DFT results

CsYCdBr6 [P312], (11-20) face, 7.2 Å slab by HSE06 -> IP 7.49 eV
CdSbSe2I [C2/m], (110) surface, 7.9 Å film by r2SCAN -> IP 6.25 eV
imiterite Ag2HgS2, (010) face, 11.8 Å slab by r²SCAN+SOC -> IP 5.60 eV
ZrTi2SiO8 [Cmmm], (100) surface, 9.5 Å film by r2SCAN -> IP 7.09 eV
Pb2CdS3 [Immm], (001) face, 18.2 Å slab by HSE06 -> IP 4.62 eV
GaSF [Pnnm], sheet, 3 layers by PBEsol+D3 -> IP 8.49 eV
RbIF [I4/mmm], (101) face, 8.1 Å slab by r²SCAN+SOC -> IP 4.39 eV
CdInPS [R3m], (11-20) surface, 4.1 Å film by HSE03 -> IP 6.10 eV
ScBiO3 [Pnma], (100) face, 8.8 Å slab by r2SCAN -> IP 5.69 eV
BaLaNO [Pca21], (100) surface, 11.1 Å film by PBEsol -> IP 2.02 eV
rhodium bromide, atomically thin sheet by PBEsol -> IP 6.00 eV
AuAsTe4 [C2/m], (010) surface, 6.3 Å film by BLYP -> IP 4.57 eV
Ca2MnBiO6 [C2/m], (010) face, 5.6 Å slab by PBEsol (remark: not the ground state) -> IP 4.67 eV
RbMgSb [P4/nmm], (100) face, 17.0 Å slab by HSEsol+SOC -> IP 3.66 eV
BaIrSbO6 [P312], (11-20) face, 8.0 Å slab by GAM -> IP 5.41 eV
Ga2AlAsTe3 [Cm], (010) face, 6.1 Å slab by HSE03 -> IP 4.93 eV
Na2ScO6I [R-3], (11-20) face, 11.0 Å slab by r²SCAN+D3(BJ) -> IP 6.52 eV
CsCaInBr6 [P312], (11-20) surface, 14.4 Å film by r2SCAN -> IP 6.92 eV
calcium hafnium oxide [R-3], (11-20) face, 8.3 Å slab by HSE06 -> IP 7.07 eV
Zn2CdO3 [Cmc21], (110) face, 10.1 Å slab by PBEsol -> IP 5.81 eV
RbVCl6 [C2/m], (010) face, 10.3 Å slab by HSE06 -> IP 8.11 eV
Ga2BN2P [Imm2], (100) face, 6.4 Å slab by r²SCAN+rVV10 -> IP 5.60 eV
ScSeS [C2/m], (001) surface, 15.1 Å film by HSEsol -> IP 5.64 eV
Sc2Se3, Y substituting for Sc in a sheet, 1 in 14 by HSE06 -> IP 7.01 eV
α-elemental boron [R-3m], (10-11) face, 4.0 Å slab by WC -> IP 5.33 eV
Hf4ZrS8Te2, neutral S vacancy (site 2 of 4) in a sheet, 30-atom cell by HSE06 -> IP 5.12 eV
AcTlI, atomically thin sheet by HISS -> IP 4.13 eV
H2P2ZrO6, F substituting for O in a sheet, 1 in 18 by HISS (remark: doubtful) -> IP 2.46 eV
AgCoF4 [Cmmm], (010) face, 14.5 Å slab by HSE06 (remark: not the ground state) -> IP 8.57 eV
SiGe [Cm], (010) surface, 5.9 Å film, hydrogen-capped by r2SCAN -> IP 4.84 eV
In2Al3P2As3 [C2], (100) face, 18.2 Å slab by TM -> IP 4.69 eV
SnTiO3 [P21/m], (010) surface, 5.6 Å film by r2SCAN -> IP 5.56 eV